DFT results

The point defect N_i in nickel monosilicide (NiSi) [Pnma] was studied in r²SCAN + defect scattering theory (remark: not checked against measurements), where its direction-averaged residual resistivity per atomic percent in the dilute limit equals 21.5 μΩ cm per at.%, its residual resistivity increase per at.% of defects along [100], dilute limit equals 16.3 μΩ cm per at.%, its dρ_0,b/dc (c → 0) equals 25.9 μΩ cm per at.% and its c-axis residual resistivity per atomic percent in the dilute limit equals 22.3 μΩ cm per at.%. Within PBEsol + defect scattering theory, Ar on Ni's site in NiAl [Pm-3m] (remark: not checked against measurements) is found to have a residual resistivity per atomic percent in the dilute limit of 14.5 μΩ cm per at.%. Within r²SCAN + defect scattering theory, the point defect Pt_Si in titanium disilicide (TiSi2) [Cmcm] (the 4c Si site whose nearest neighbor is Si at 2.38 Å) (remark: not checked against measurements) is found to have a direction-averaged residual resistivity per atomic percent in the dilute limit of 55.9 μΩ cm per at.%, a residual resistivity increase per at.% of defects along [100], dilute limit of 43.2 μΩ cm per at.%, a dρ_0,b/dc (c → 0) of 89.1 μΩ cm per at.% and a c-axis residual resistivity per atomic percent in the dilute limit of 35.3 μΩ cm per at.%.